First-principles data

When SnSiO4 [P321, #150] is calculated with rigid-ion Morse (force field), the atomic volume is 21 A^3/atom.

We ran GGA-PBEsol on In8As7Sb [R3, #146] (under uniaxial strain of -1.5% in the [11-20] direction) and found that its atomic volume is 26 A^3/atom.